DFT results

Na15Sc7Ir8O30 (C2/m) by HSE06 => energy of formation -2.0 eV/atom
rhombohedral Ir8Bi3Sr9O36 (R3, rhombohedral) by r2SCAN => volume 15 Å³/atom
monoclinic Ga2GeO5 (C2/c, monoclinic) by an optimally tuned hybrid with spin-orbit coupling => calculated band gap 5.3 eV
monoclinic Sc15Rb4S21 (Cm, monoclinic) by r2SCAN+rVV10 => energy of formation -2.1 eV/atom